Calculated properties

crystal	system	theory	remark	result
wet-etch step in which H3PO4 and H3O⁺ in water jointly break the Si-O bond of the SiO2 cluster model Si(OSiH3)(OH)2-OSiH3	with 3 extra waters treated explicitly, 1 mol L⁻¹ preassembled etchant, via an associative path other than the lowest path identified	ωB97M-V/SMD//B3LYP-D4	this method missed its lab check	free energy of activation ΔG_act (25 °C, max. rise from reactants or any prior minimum) 77.6 kJ mol⁻¹
aqueous-phase hydrolysis of the Al-P linkage by water in the Al(OH)2(H2O)-PH2 cluster representing AlP	3 extra explicit H2O, pure water, hydrolysis reaction	PBE0-D3(BJ)/SMD//B3LYP-D4	this method missed its lab check; the metal has fewer neighbors than in many solids, so may react far more easily than its film; the metal may hold too few waters; ωB97M-V's barriers on metals are below measured ones	free energy of activation ΔG_act (25 °C, max. rise from reactants or any prior minimum) 53.1 kJ mol⁻¹; log10 k (Eyring, per bond, k in s⁻¹, 25 °C, pure water) 3.5
the aqueous cleavage of the Si-C bond of SiF3-CF3 (a cluster model of a low-k film, as made or after a plasma) by HF2⁻	3 further explicit waters, etchant at 1 mol/L, associative path	PBE0-D3(BJ)/SMD//B3LYP-D4	this method missed its lab check	free energy of activation ΔG_act (25 °C, max. rise from reactants or any prior minimum) 110.6 kJ mol⁻¹; log10 k (Eyring, per bond, k in s⁻¹, 25 °C, 1 M etchant) -6.6
Si–P rupture in Si(OH)3–PH2 by OH⁻ in aqueous medium (cluster model, Si:P)	3 added explicit waters, c(etchant) = 1 mol/L, along the associative path	PBE0-D3(BJ)/SMD//B3LYP-D4	this method missed its lab check	free energy of activation ΔG_act (25 °C, max. rise from reactants or any prior minimum) 59.4 kJ mol⁻¹; log10 k (Eyring, per bond, k in s⁻¹, 25 °C, 1 M etchant) 2.4
F⁻-induced Ge–O bond scission in the SiGe model cluster Ge(SiH3)3-OH in water	3 added explicit waters, c(etchant) = 1 mol/L, along the associative path	ωB97M-V/SMD//B3LYP-D4	this method missed its lab check; rough, as its top isn't a saddle	free energy of activation ΔG_act (25 °C, max. rise from reactants or any prior minimum) 80.2 kJ mol⁻¹; log10 k (Eyring, per bond, k in s⁻¹, 25 °C, 1 M etchant) -1.3; per-bond log_10(k_TST/L mol⁻¹ s⁻¹) at 25 °C in the dilute limit -1.3
wet-chemical Ge-Si bond oxidation in SiGe (Ge(SiH3)(OH)2-SiH3 cluster) by aqueous H2O2 containing NH3	+3 explicit H2O, [etchant] = 1 mol/L, preassociated, alternative to the lowest path, stepwise oxidation	ωB97M-V/SMD//B3LYP-D4	this method missed its lab check; ωB97M-V's barriers for Ge and SiGe are far above those from measured etch rates	free energy of activation ΔG_act (25 °C, max. rise from reactants or any prior minimum) 53.6 kJ mol⁻¹
oxidation of the Ge–Si bond in the SiGe cluster model Ge(SiH3)F2-SiH3 by HO2⁻ in water	with 3 extra water molecules treated explicitly, 1 mol L⁻¹ etchant, oxidation via a multistep mechanism	ωB97M-V/C-PCM//B3LYP-D4	this method missed its lab check; rough, as its top isn't a saddle; ωB97M-V's barriers for Ge and SiGe are far above those from measured etch rates	maximum Gibbs energy rise from the reactants or any on- or off-path minimum to a later transition state at 25 °C 55.9 kJ mol⁻¹; log10 k (Eyring, per bond, k in s⁻¹, 25 °C, 1 M etchant) 3.0
Si-N bond-breaking reaction in wet etching of silicon nitride by aqueous F⁻ (cluster model SiF3-NHSiF3)	3 added explicit waters, c(etchant) = 1 mol/L, along the associative path	PBE0-D3(BJ)/SMD//B3LYP-D4	this method missed its lab check; ωB97M-V's Si-N barriers are far below those from measured etch rates	free energy of activation ΔG_act (25 °C, max. rise from reactants or any prior minimum) 52.7 kJ mol⁻¹; log10 k (Eyring, per bond, k in s⁻¹, 25 °C, 1 M etchant) 3.6
aqueous cleavage of the Si-Si bond of SiHF-Si on an edge of a ten-atom cage cut from silicon and capped with H, as on a (100) face (a cluster model of silicon) by acid hydrolysis with H3O⁺	with 3 extra explicit water molecules and 1 M etchant, via a direct route with no adduct, other than the lowest route identified	r²SCAN-D4/SMD//B3LYP-D4	this method missed its lab check; probably too high, as the hydronium must stay beside the bond	free energy of activation ΔG_act (25 °C, max. rise from reactants or any prior minimum) 147.2 kJ mol⁻¹
the aqueous cleavage of the B-O bond of B(OH)F-OSi(OH)3 (a cluster model of borosilicate glass) by two HF	3 further explicit waters, etchant at 1 mol/L, its parts already together, an alternative to the lowest path found, associative path	r²SCAN-D4/SMD//B3LYP-D4	this method missed its lab check	free energy of activation ΔG_act (25 °C, max. rise from reactants or any prior minimum) 46.0 kJ mol⁻¹
F⁻-induced Si–O bond scission in the SiO2 model cluster Si(OH)2F-OSi(OH)3 in water	6 added explicit waters, c(etchant) = 1 mol/L, along the associative path	r²SCAN-D4/SMD//B3LYP-D4	this method missed its lab check	free energy of activation ΔG_act (25 °C, max. rise from reactants or any prior minimum) 57.7 kJ mol⁻¹; log10 k (Eyring, per bond, k in s⁻¹, 25 °C, 1 M etchant) 2.7
Si-H bond of Si(SiH3)2(OH)-H, a model cluster for silicon, oxidized by aqueous H2O2 in the presence of HCl	3 extra waters included explicitly, relative to the preassociated etchant at 1 M, multistep oxidation path	r²SCAN-D4/SMD//B3LYP-D4	this method missed its lab check	free energy of activation ΔG_act (25 °C, max. rise from reactants or any prior minimum) 69.8 kJ mol⁻¹; log10 k (Eyring, per bond, k in s⁻¹, 25 °C, 1 M preassociated etchant) 0.6
the aqueous cleavage of the Si-O bond of Si(CH3)2(OH)-OSiH3 (a cluster model of a low-k organosilicate) by two HF	3 further explicit waters, etchant at 1 mol/L, its parts already together, associative path	PBE0-D3(BJ)/SMD//B3LYP-D4	this method missed its lab check	free energy of activation ΔG_act (25 °C, max. rise from reactants or any prior minimum) 80.1 kJ mol⁻¹; log10 k (Eyring, per bond, k in s⁻¹, 25 °C, 1 M preassociated etchant) -1.2
H3O⁺-assisted cleavage of the Si–N bond of Si(NHSiH3)2F-NHSiH3 (a Si3N4 model cluster) by H3PO4 in water	3 more waters included explicitly, 1 mol dm⁻³ etchant with its components already associated, proceeds associatively	LC-ωPBE-D3(BJ)/SMD//B3LYP-D4	this method missed its lab check; ωB97M-V's Si-N barriers are far below those from measured etch rates	free energy of activation ΔG_act (25 °C, max. rise from reactants or any prior minimum) 27.0 kJ mol⁻¹; log10 k (Eyring, per bond, k in s⁻¹, 25 °C, 1 M preassociated etchant) 8.1
the aqueous cleavage of the Si-O bond of SiF3-OSi(OH)3 (a cluster model of SiO2) by H3PO4	2 further explicit waters, etchant at 1 mol/L, associative path	ωB97M-V/SMD//B3LYP-D4	this method missed its lab check; a lower path may exist	free energy of activation ΔG_act (25 °C, max. rise from reactants or any prior minimum) 46.6 kJ mol⁻¹; log10 k (Eyring, per bond, k in s⁻¹, 25 °C, 1 M etchant) 4.6; per-bond log_10(k_TST/L mol⁻¹ s⁻¹) at 25 °C in the dilute limit 4.6
aqueous etch step in which acetic acid breaks the Si-O bond of the SiO2 model cluster SiF3-OSi(OH)3	explicit solvation by 3 further H2O, 1 mol dm⁻³ etchant, associative mechanism as an alternative to the lowest route found	ωB97M-V/C-PCM//B3LYP-D4	this method missed its lab check	free energy of activation ΔG_act (25 °C, max. rise from reactants or any prior minimum) 66.4 kJ mol⁻¹
attack of aqueous HBr that severs the Zn–O bond of Zn(OH)(H2O)2–OZn(OH)(H2O)2 (a molecular model of indium, gallium, zinc or tin oxides such as IGZO or ITO)	route starting with metal binding of the new group, in 1 M pre-associated etchant with 3 extra explicit solvent waters	ωB97M-V/C-PCM//B3LYP-D4	this method missed its lab check; the metal has fewer neighbors than in many solids, so may react far more easily than its film; the metal may hold too few waters; ωB97M-V's barriers on metals are below measured ones; forms with a further bridge, which can be much lower, were left out	free energy of activation ΔG_act (25 °C, max. rise from reactants or any prior minimum) 41.6 kJ mol⁻¹; log10 k (Eyring, per bond, k in s⁻¹, 25 °C, 1 M preassociated etchant) 5.5
aqueous-phase Si-C oxidation of SiF3-CH2SiH3 (cluster model of either SiC or SiCO) by H2O2 with F⁻ ion	3 extra waters included explicitly, relative to the preassociated etchant at 1 M, multistep oxidation path	LC-ωPBE-D3(BJ)/SMD//B3LYP-D4	this method missed its lab check	free energy of activation ΔG_act (25 °C, max. rise from reactants or any prior minimum) 139.0 kJ mol⁻¹; log10 k (Eyring, per bond, k in s⁻¹, 25 °C, 1 M preassociated etchant) -11.6
HF2⁻-mediated In–N bond scission in the InN model cluster In(NH2)2(NH3)-NHIn(NH2)2(NH3) in water	microsolvated by 3 extra waters, 1 mol/L etchant, metal binds the entering ligand first	LC-ωPBE-D3(BJ)/SMD//B3LYP-D4	this method missed its lab check; the metal has fewer neighbors than in many solids, so may react far more easily than its film; the metal may hold too few waters; ωB97M-V's barriers on metals are below measured ones; forms with a further bridge, which can be much lower, were left out	free energy of activation ΔG_act (25 °C, max. rise from reactants or any prior minimum) 53.5 kJ mol⁻¹; log10 k (Eyring, per bond, k in s⁻¹, 25 °C, 1 M etchant) 3.4
OH⁻-mediated Si–Ge bond scission in the SiGe model cluster SiF3-Ge(GeH3)3 in water	3 added explicit waters, c(etchant) = 1 mol/L, along the associative path	PBE0-D3(BJ)/SMD//B3LYP-D4	this method missed its lab check; rough, as its top isn't a saddle; ωB97M-V's barriers for Ge and SiGe are far above those from measured etch rates	free energy of activation ΔG_act (25 °C, max. rise from reactants or any prior minimum) 41.0 kJ mol⁻¹; log10 k (Eyring, per bond, k in s⁻¹, 25 °C, 1 M etchant) 5.6
reaction of NbO(OH)2-NHNbO(OH)2 (a model cluster for the oxidized niobium nitride surface) with H2O2 in water that breaks the Nb–N bond without O–O cleavage	microsolvated by 3 extra waters, 1 mol/L etchant, metal binds the entering ligand first	PBE0-D3(BJ)/SMD//B3LYP-D4	this method missed its lab check; the metal has fewer neighbors than in many solids, so may react far more easily than its film; the metal may hold too few waters; ωB97M-V's barriers on metals are below measured ones; forms with a further bridge, which can be much lower, were left out	free energy of activation ΔG_act (25 °C, max. rise from reactants or any prior minimum) 7.8 kJ mol⁻¹; log10 k (Eyring, per bond, k in s⁻¹, 25 °C, 1 M etchant) 11.4
OH⁻-mediated scission of the Si–O bond of the SiGe cluster model SiH2(GeH3)-OH in water	3 added explicit waters, c(etchant) = 1 mol/L, along the associative path	ωB97M-V/SMD//B3LYP-D4	this method missed its lab check	free energy of activation ΔG_act (25 °C, max. rise from reactants or any prior minimum) 55.7 kJ mol⁻¹; log10 k (Eyring, per bond, k in s⁻¹, 25 °C, 1 M etchant) 3.0; per-bond log_10(k_TST/L mol⁻¹ s⁻¹) at 25 °C in the dilute limit 5.2
F⁻-induced Si–O bond scission in the SiO2 model cluster Si(OH)2F-OSiH3 in water	1 extra explicit H2O, 1 M etchant, associative mechanism	PBE0-D3(BJ)/SMD//B3LYP-D4	this method missed its lab check; with so few waters the barrier may be far off	free energy of activation ΔG_act (25 °C, max. rise from reactants or any prior minimum) 56.2 kJ mol⁻¹; log10 k (Eyring, per bond, k in s⁻¹, 25 °C, 1 M etchant) 3.0
OH⁻-mediated Sn–O bond scission in the SnO2 model cluster Sn(OH)2F-OSn(OH)3 in water	1 M etchant, +3 explicit H2O, hydrolytic cleavage	r²SCAN-D4/SMD//B3LYP-D4	this method missed its lab check; the metal has fewer neighbors than in many solids, so may react far more easily than its film; the metal may hold too few waters; ωB97M-V's barriers on metals are below measured ones; forms with a further bridge, which can be much lower, were left out	free energy of activation ΔG_act (25 °C, max. rise from reactants or any prior minimum) 48.0 kJ mol⁻¹; log10 k (Eyring, per bond, k in s⁻¹, 25 °C, 1 M etchant) 4.4
Si–O bond cleavage by aqueous OH⁻ in the low-k organosilicate cluster model Si(CH3)(OH)2-OSiH3	1 extra explicit H2O, 1 M etchant, associative mechanism	LC-ωPBE-D3(BJ)/SMD//B3LYP-D4	this method missed its lab check; with so few waters the barrier may be far off	free energy of activation ΔG_act (25 °C, max. rise from reactants or any prior minimum) 55.7 kJ mol⁻¹; log10 k (Eyring, per bond, k in s⁻¹, 25 °C, 1 M etchant) 3.0
HCl-induced Hf–O bond scission in HfF3-OSi(OH)3 (a cluster representing hafnium silicate) in water	route starting with metal binding of the new group, in 1 M pre-associated etchant with 3 extra explicit solvent waters	ωB97M-V/C-PCM//B3LYP-D4	this method missed its lab check; the metal has fewer neighbors than in many solids, so may react far more easily than its film; the metal may hold too few waters; ωB97M-V's barriers on metals are below measured ones; forms with a further bridge, which can be much lower, were left out	free energy of activation ΔG_act (25 °C, max. rise from reactants or any prior minimum) 43.2 kJ mol⁻¹; log10 k (Eyring, per bond, k in s⁻¹, 25 °C, 1 M preassociated etchant) 5.2
aqueous hydrolysis of the silicon–nitrogen bond by H2O in silicon nitride modeled as the Si(NH2)3-NH2 cluster	neat H₂O, 2 added explicit H₂O, associative route other than the lowest-lying one located	ωB97M-V/SMD//B3LYP-D4	this method missed its lab check; ωB97M-V's Si-N barriers are far below those from measured etch rates	free energy of activation ΔG_act (25 °C, max. rise from reactants or any prior minimum) 80.3 kJ mol⁻¹
splitting of Ge(OGeH3)(OH)2-OGeH3 (GeO2 model cluster) at the Ge–O bond by H2O2 (its O–O bond remaining unbroken) under aqueous conditions	3 added explicit waters, c(etchant) = 1 mol/L, along the associative path	ωB97M-V/SMD//B3LYP-D4	this method missed its lab check	free energy of activation ΔG_act (25 °C, max. rise from reactants or any prior minimum) 58.1 kJ mol⁻¹; log10 k (Eyring, per bond, k in s⁻¹, 25 °C, 1 M etchant) 2.6; per-bond log_10(k_TST/L mol⁻¹ s⁻¹) at 25 °C in the dilute limit 2.6
the aqueous cleavage of the Ti-N bond of Ti(OH)3-NH2 (a cluster model of the oxidised surface of a nitride of Ti) by HF with H3O⁺	3 further explicit waters, etchant at 1 mol/L, its parts already together, an alternative to the lowest path found, a path on which the metal first binds the new group	ωB97M-V/SMD//B3LYP-D4	this method missed its lab check; the metal has fewer neighbors than in many solids, so may react far more easily than its film; the metal may hold too few waters; ωB97M-V's barriers on metals are below measured ones	free energy of activation ΔG_act (25 °C, max. rise from reactants or any prior minimum) 43.3 kJ mol⁻¹
Ge-Ge bond cleavage in GeH(GeH3)2-GeH3 (a cluster model of germanium) by NH2O⁻ in aqueous solution	1 M etchant, +3 explicit H2O, direct reaction, no adduct formed	PBE0-D3(BJ)/SMD//B3LYP-D4	this method missed its lab check; ωB97M-V's barriers for Ge and SiGe are far above those from measured etch rates	free energy of activation ΔG_act (25 °C, max. rise from reactants or any prior minimum) 128.7 kJ mol⁻¹; log10 k (Eyring, per bond, k in s⁻¹, 25 °C, 1 M etchant) -9.7
wet-etch step in which H3PO4 in water breaks the Sc-N bond of the ScN cluster model ScCl2(H2O)-NHSc(OH)2(H2O)	pathway other than the lowest located, new ligand first coordinates at the metal center, 3 additional waters treated explicitly, 1 molar etchant	ωB97M-V/SMD//B3LYP-D4	this method missed its lab check; the metal has fewer neighbors than in many solids, so may react far more easily than its film; the metal may hold too few waters; ωB97M-V's barriers on metals are below measured ones; forms with a further bridge, which can be much lower, were left out	free energy of activation ΔG_act (25 °C, max. rise from reactants or any prior minimum) 73.6 kJ mol⁻¹
OH⁻-mediated Si–Ge bond scission in the SiGe model cluster Si(GeH3)(OH)2-GeH3 in water	1 extra explicit H2O, 1 M etchant, associative mechanism	PBE0-D3(BJ)/SMD//B3LYP-D4	this method missed its lab check; with so few waters the barrier may be far off; ωB97M-V's barriers for Ge and SiGe are far above those from measured etch rates	free energy of activation ΔG_act (25 °C, max. rise from reactants or any prior minimum) 57.3 kJ mol⁻¹; log10 k (Eyring, per bond, k in s⁻¹, 25 °C, 1 M etchant) 2.7